- orthorhombic ScMgInAl (space group #47): r2SCAN meta-GGA formation energy -0.39 eV/atom
- tetragonal ZrFe$_2$SiP (space group #107): r2SCAN meta-GGA formation energy -0.69 eV/atom
- cubic Mg$_2$PdAg (space group #225): r2SCAN meta-GGA formation energy -0.46 eV/atom
- orthorhombic Sr$_2$Sb$_2$Se$_5$ (space group #46): r2SCAN+rVV10 formation energy -1.11 eV/atom
- orthorhombic Ca$_3$Zn$_8$Ga$_3$ (space group #71): r2SCAN meta-GGA formation energy -0.31 eV/atom
- hexagonal Ba$_2$RhNbO$_6$ (space group #194): r2SCAN meta-GGA formation energy -2.69 eV/atom
- tetragonal K$_2$EuNb$_2$O$_7$ (space group #139): r2SCAN meta-GGA formation energy -2.89 eV/atom
- hexagonal Mg$_4$MnB$_{10}$ (space group #191): r2SCAN meta-GGA formation energy -0.21 eV/atom
- Mg3Ir4Al (space group P4/mmm): r2SCAN meta-GGA formation energy -0.53 eV/atom
- mullite-type YbMn$_2$O$_5$: r2SCAN+U formation energy -2.52 eV/atom
- orthorhombic RbLa$_2$CuSe$_3$S (space group #63): r2SCAN+rVV10 formation energy -1.85 eV/atom
- tetragonal FeNi$_6$Ga (space group #123): r2SCAN meta-GGA formation energy -0.21 eV/atom
- monoclinic Pd$_5$Ga (space group #12): r2SCAN meta-GGA formation energy -0.33 eV/atom
- trigonal Ra$_3$Si$_6$O$_9$N$_4$ (space group #143): r2SCAN meta-GGA formation energy -2.59 eV/atom
- hexagonal PtAg$_5$ (space group #189): r2SCAN meta-GGA formation energy -0.01 eV/atom
- La3Pd12Al (space group P4/mmm): r2SCAN meta-GGA formation energy -0.75 eV/atom
- trigonal K$_3$Cu$_2$VCl$_9$ (space group #164): r2SCAN+U formation energy -1.52 eV/atom
- RbEuZnSe3 (space group Cmcm): r2SCAN+rVV10 formation energy -1.46 eV/atom
- orthorhombic SrIrGe$_2$ (space group #63): r2SCAN meta-GGA formation energy -0.60 eV/atom
- hexagonal Nb$_4$SnC$_2$Te (space group #187): r2SCAN meta-GGA formation energy -0.46 eV/atom
- tetragonal SrAu$_6$Ge$_4$ (space group #121): r2SCAN meta-GGA formation energy -0.14 eV/atom
- tetragonal Sr$_3$TiIrO$_7$ (space group #107): r2SCAN meta-GGA formation energy -2.70 eV/atom
- LaAu9Ga3 (space group C2/m): r2SCAN meta-GGA formation energy -0.33 eV/atom
- orthorhombic Sr$_3$Zn$_4$Ge$_4$ (space group #71): r2SCAN meta-GGA formation energy -0.47 eV/atom
- cubic Pb$_2$GdAl$_3$O$_8$ (space group #224): r2SCAN meta-GGA formation energy -2.80 eV/atom
- Cs2CrRhS4 (space group C2/c): r2SCAN+rVV10 formation energy -0.97 eV/atom
- tetragonal La$_5$In$_4$Al (space group #123): r2SCAN meta-GGA formation energy -0.59 eV/atom
- monoclinic BaCu(SeO$_3$)$_2$ (space group #14): r2SCAN meta-GGA formation energy -1.44 eV/atom
- Ba2MgPt (space group P3m1): r2SCAN+rVV10 formation energy -0.45 eV/atom
- Au2GaAl (space group R3m): r2SCAN meta-GGA formation energy -0.19 eV/atom
- Sc2NiIr (space group Fm-3m): r2SCAN meta-GGA formation energy -0.83 eV/atom
- Rb3CrF6 (space group Fm-3m): r2SCAN+U formation energy -3.09 eV/atom